Calculated properties

Q: What does transition-state theory on HSE06-D3(BJ)//r2SCAN+rVV10 give for dicobalt hexacarbonyl tert-butylacetylene adsorbed on methylated amorphous SiO2 (a model of SiOCH), with 2.8 Si-CH3 and 1.4 OH per nm² (1.45 nm² cell, gas at 10 Pa) (remark: not checked against measurements; one patch of a glass that a learned potential made; the slab may have a lower form)?
A: The log10 of the equilibrium fractional coverage by the intact molecule at 250 °C, ignoring reactions is -7.3.

Task: estimate the transition-state theory on r2SCAN+rVV10 result for the reaction O-H* + HfCp(NMe2)3 → O-Hf(C5H5)(NMe2)2* + HNMe2 (HfCp(NMe2)3 = (cyclopentadienyl)tris(dimethylamido)hafnium) at a full inhibitor layer of 1-octanethiol (bound by OctSH + OH* → C8H17S* + H2O; 4.2 per nm²), less one molecule per cell, on amorphous HfO₂ with 6.7×10¹⁴ OH/cm² (surface cell area 1.19 nm², p = 10 Pa) (remark: not checked against measurements; a surface atom is drawn up, over an unknown barrier; from a constrained structure, not a true saddle; one patch of a glass that a learned potential made; the top may be a constrained point on the way into the layer; with estimated vibrations).
Answer: log10(ν / s⁻¹) of the reaction out of the adsorbed state at 250 °C 8.1 and log10 of the forward rate constant from the adsorbed state (s⁻¹) at 250 °C -13.3

Q: What does rev-vdW-DF2//r2SCAN+rVV10 give for the reaction [C4H9S]* + Mo(cht)(CO)3 → [C4H9S]Mo(cht)(CO)2* + CO (Mo(cht)(CO)3 = tricarbonyl(cycloheptatriene)molybdenum) at a full inhibitor layer of butanethiol (bound by BuSH → C4H9S* + ½ H2; 6.1 per nm²) on W(110) (clean surface) (supercell area of 1.48 nm²) (remark: not checked against measurements; from a constrained structure, not a true saddle; its electronic state is in doubt)?
A: The surface reaction barrier starting from the adsorbed state is 8.32 eV.

Q: What does transition-state theory on r2SCAN+rVV10 give for the reaction MoO2(acac)2 → C10H13MoO6* + H* (by C-H scission, on the surface's metal atoms; MoO2(acac)2 = bis(acetylacetonato)dioxomolybdenum) on bare TiN(100) (1.78 nm² cell, gas at 10 Pa) (remark: this method missed its lab check on sticking probabilities; crowded by its periodic images; the adsorbed molecule has a nearly broken bond; with estimated vibrations)?
A: The Arrhenius activation energy referenced to the adsorbed state at 250 °C is 1.04 eV, the log10(ν / s⁻¹) of the reaction out of the adsorbed state at 250 °C is 12.2 and the log10 of the forward rate constant from the adsorbed state (s⁻¹) at 250 °C is 2.2.

Q: What does HSE06-D3(BJ)//r2SCAN+rVV10 give for the reaction O-[C8H11O2Si]* + MoCl5 → O-MoCl4* + [C8H11O2Si]Cl at a full inhibitor layer of trimethoxy(phenyl)silane (bound by SiPh(OMe)3 + H* → SiC8H11O2* + CH4O; 1.8 per nm²) on amorphous Al₂O₃ with 7.2×10¹⁴ OH/cm² (supercell area of 1.11 nm²) (remark: not checked against measurements; a product has no bond to the surface, and might desorb; one patch of a glass that a learned potential made; the slab has a lower form)?
A: The reaction energy with the products still adsorbed, referenced to the separated reactants is -1.43 eV.

Task: estimate the r2SCAN+rVV10 result for the reaction Ru(acac)3 → C15H20O6Ru* + H* (by C-H scission; Ru(acac)3 = tris(acetylacetonato)ruthenium) at a full inhibitor layer of aniline (bound by aniline → C6H6N* + ½ H2; 1.9 per nm²) on Ru(0001) (clean surface) (supercell area of 1.57 nm²).
Answer: reacting C-H distance at the transition state 1.42 angstrom, reacting H-Ru distance at the transition state 1.72 angstrom and reacting C-Ru distance at the transition state 2.26 angstrom

Task: estimate the r2SCAN+rVV10 result for the reaction Mo(cht)(CO)3 → Mo(cht)(CO)2* + CO (Mo(cht)(CO)3 = tricarbonyl(cycloheptatriene)molybdenum) on hydroxylated monoclinic ZrO₂(1̄11) with 4.5 bridging OH nm⁻² (supercell area of 1.33 nm²) (remark: this method missed its lab check on barriers; the saddle may be that of another motion).
Answer: ΔE‡ relative to the separated reactants 0.83 eV

Task: estimate the transition-state theory on rev-vdW-DF2//r2SCAN+rVV10 result for the reaction Mo(CO)6 → Mo(CO)5* + CO* at a full inhibitor layer of hexafluoroacetylacetone (enol) (bound by Hhfac → C5HO2F6* + ½ H2; 2.6 per nm²), less one molecule per cell, on Mo(110) (clean surface) (surface cell area 1.54 nm², p = 10 Pa) (remark: not checked against measurements; from a constrained structure, not a true saddle; the top may be a constrained point on the way into the layer; with estimated vibrations).
Answer: common logarithm of the net per-site reaction rate in s⁻¹ at 150 °C, competition from other reactions ignored 0.6, common logarithm of the net per-site reaction rate in s⁻¹ at 250 °C, competition from other reactions ignored -0.1 and common logarithm of the net per-site reaction rate in s⁻¹ at 350 °C, competition from other reactions ignored -0.6

Q: What does HSE06-D3(BJ)//r2SCAN+rVV10 give for the reaction O-H* + HfCl4 → O-HfCl3* + HCl at a full inhibitor layer of butanethiol (bound by BuSH + OH* → C4H9S* + H2O; 5.8 per nm²) on hexagonal-phase La₂O₃(0001) hydroxylated to 10.0 OH groups/nm² (supercell area of 1.20 nm²) (remark: not checked against measurements; other bonds change too; the slab has a lower form; the surface has many forms, and lower ones may exist)?
A: The reaction energy from the separated reactants to the separated products is 0.80 eV.

Task: estimate the transition-state theory on r2SCAN+rVV10 result for the reaction [C6H6N]* + Ru(dmpd)2 → dmpd* + [C6H6N]Ru(dmpd) (Ru(dmpd)2 = bis(2,4-dimethylpentadienyl)ruthenium) at a full inhibitor layer of aniline (bound by aniline → C6H6N* + ½ H2; 5.4 per nm²), less one molecule per cell, on bare Cu(111) (1.48 nm² cell, gas at 10 Pa) (remark: not checked against measurements; a higher saddle may lie on the way; a surface atom is drawn up, over an unknown barrier; no saddle was found; the products lie above the transition state; with estimated vibrations).
Answer: common logarithm of the net per-site reaction rate in s⁻¹ at 150 °C, competition from other reactions ignored -43.0, common logarithm of the net per-site reaction rate in s⁻¹ at 250 °C, competition from other reactions ignored -34.4 and common logarithm of the net per-site reaction rate in s⁻¹ at 350 °C, competition from other reactions ignored -28.6

Task: estimate the r2SCAN+rVV10 result for the reaction C5H14NSi* → CH2* + C4H12NSi* at a full inhibitor layer of (dimethylamino)trimethylsilane (bound by SiMe3(NMe2) → SiC5H14N* + ½ H2; 0.9 per nm²) on bare (010) surface plane of NiSi (Pnma indexing, shortest cell edge along b) (supercell area of 1.13 nm²) (remark: the slab has a lower form).
Answer: partial charge of the reacting Ni atom at the transition state from Bader analysis -0.49 e, partial charge of the reacting C atom at the transition state from Bader analysis -1.29 e and partial charge of the reacting N atom at the transition state from Bader analysis -1.54 e

Q: What does transition-state theory on ωB97M-V//r2SCAN+rVV10 give for the reaction N-H* + Hf(NEtMe)4 → N-Hf(NEtMe)3* + HNEtMe (Hf(NEtMe)4 = tetrakis(ethylmethylamido)hafnium) on Si(100)-(2×1) with one Si–NH₂ and one Si–H per dimer and all Si–NH₂ sites along the same edge of the row (surface cell area 1.18 nm², p = 10 Pa) (remark: r2SCAN+rVV10 missed its lab check on sticking probabilities; crowded by its periodic images)?
A: The Arrhenius activation energy referenced to the adsorbed state at 250 °C is 0.31 eV, the log10 of the forward rate constant from the adsorbed state (s⁻¹) at 250 °C is 9.2, the lg(k_rev/s⁻¹), T = 250 °C is 7.3 and the log10 of the reactive sticking coefficient at 250 °C is -2.2.

Task: estimate the transition-state theory on HSE06-D3(BJ)//r2SCAN+rVV10 result for the reaction Ru(tmm)(CO)3 → Ru(tmm)(CO)2* + CO (Ru(tmm)(CO)3 = tricarbonyl(trimethylenemethane)ruthenium) at a full inhibitor layer of 3-hexyne (bound by hexyne + H* → C6H11*; 2.8 per nm²), less one molecule per cell, on wurtzite CoO(0001) with 5.7 bridging OH per nm² (a model of cobalt's native oxide) (1.40 nm² cell, gas at 10 Pa) (remark: not checked against measurements; an unconfirmed saddle; with estimated vibrations).
Answer: common logarithm of the net per-site reaction rate in s⁻¹ at 150 °C, competition from other reactions ignored -20.4, common logarithm of the net per-site reaction rate in s⁻¹ at 250 °C, competition from other reactions ignored -16.6 and common logarithm of the net per-site reaction rate in s⁻¹ at 350 °C, competition from other reactions ignored -14.0

Task: estimate the rev-vdW-DF2//r2SCAN+rVV10 result for the reaction Mo(PhEt)2 → C16H19Mo* + H* (by C-H scission, with the H going to the surface's N; Mo(PhEt)2 = bis(ethylbenzene)molybdenum) on distorted bare cubic TaN(100) surface (supercell area of 1.54 nm²) (remark: not checked against measurements; a structure isn't fully relaxed; its electronic state is in doubt; the ideal slab's distortion is peculiar to this cell).
Answer: reaction energy with the products still adsorbed, referenced to the separated reactants -1.14 eV